Simulation summary

formula & space group & method & result \\
\hline
YAsS₄ & P-1, No. 2 & r2SCAN+rVV10 & main component V_zz of the EFG tensor at Y -2.77 ×10²¹ V/m²; η of the EFG at Y 0.95; main component V_zz of the EFG tensor at As -4.62 ×10²¹ V/m²; η of the EFG at As 0.17; absolute value of the nuclear quadrupole coupling constant of arsenic 34.8 MHz; highest NQR transition frequency for As 17.5 MHz \\
Rh₇Te & Fm-3m, No. 225 & r²SCAN & main component V_zz of the EFG tensor at Te 0.00 ×10²¹ V/m² \\
CaAgO2 & Cmme & r²SCAN & main component V_zz of the EFG tensor at Ag -6.12 ×10²¹ V/m²; η of the EFG at Ag 0.06; main component V_zz of the EFG tensor at Ca -3.08 ×10²¹ V/m²; η of the EFG at Ca 0.38; absolute value of the nuclear quadrupole coupling constant of calcium 3.04 MHz; highest NQR transition frequency for Ca 0.642 MHz \\
KSrReH9 & Pnma & r²SCAN & main component V_zz of the EFG tensor at K -0.86 ×10²¹ V/m²; η of the EFG at K 0.46; absolute value of the nuclear quadrupole coupling constant of potassium 1.26 MHz; highest NQR transition frequency for K 0.651 MHz; main component V_zz of the EFG tensor at Sr -3.62 ×10²¹ V/m²; η of the EFG at Sr 0.26 \\
CaAu3Al2 & Pnma & r²SCAN & main component V_zz of the EFG tensor at Ca 2.47 ×10²¹ V/m²; η of the EFG at Ca 0.53; absolute value of the nuclear quadrupole coupling constant of calcium 2.44 MHz; highest NQR transition frequency for Ca 0.507 MHz; main component V_zz of the EFG tensor at Al 1.32 ×10²¹ V/m²; η of the EFG at Al 0.80 \\
Y₅Rh₂ & C2/c, No. 15 & r²SCAN & main component V_zz of the EFG tensor at Rh 8.84 ×10²¹ V/m²; η of the EFG at Rh 0.67 \\
La₄GeAs₂ & I-42d, No. 122 & r2SCAN+rVV10 & main component V_zz of the EFG tensor at La -6.74 ×10²¹ V/m²; η of the EFG at La 0.36; absolute value of the nuclear quadrupole coupling constant of lanthanum 33.6 MHz; highest NQR transition frequency for La 7.10 MHz; main component V_zz of the EFG tensor at Ge 2.57 ×10²¹ V/m²; η of the EFG at Ge 0.00 \\
NaLi₂BeF₆ & C2/c, No. 15 & r²SCAN & main component V_zz of the EFG tensor at Na 1.15 ×10²¹ V/m²; η of the EFG at Na 0.44; absolute value of the nuclear quadrupole coupling constant of sodium 2.90 MHz; highest NQR transition frequency for Na 1.50 MHz; main component V_zz of the EFG tensor at Li -0.105 ×10²¹ V/m²; η of the EFG at Li 0.69 \\
HfMn₆Ge₆ & P6/mmm, No. 191 & r²SCAN & main component V_zz of the EFG tensor at Hf -3.93 ×10²¹ V/m²; η of the EFG at Hf 0.00; absolute value of the nuclear quadrupole coupling constant of hafnium 320 MHz; highest NQR transition frequency for Hf 68.6 MHz; main component V_zz of the EFG tensor at Mn -4.96 ×10²¹ V/m²; η of the EFG at Mn 0.36 \\
La₃PS₆ & Cmc2₁, No. 36 & r2SCAN+rVV10 & main component V_zz of the EFG tensor at P -8.91 ×10²¹ V/m²; η of the EFG at P 0.13 \\
YMg2GaGe2 & Pmc21 & r²SCAN & main component V_zz of the EFG tensor at Y 2.50 ×10²¹ V/m²; η of the EFG at Y 0.78; main component V_zz of the EFG tensor at Ga 4.08 ×10²¹ V/m²; η of the EFG at Ga 0.22; absolute value of the nuclear quadrupole coupling constant of gallium 16.9 MHz; highest NQR transition frequency for Ga 8.50 MHz \\
Y₅Sc₂ & C2/c, No. 15 & r²SCAN & main component V_zz of the EFG tensor at Sc 0.38 ×10²¹ V/m²; η of the EFG at Sc 0.43; absolute value of the nuclear quadrupole coupling constant of scandium 2.03 MHz; highest NQR transition frequency for Sc 0.427 MHz \\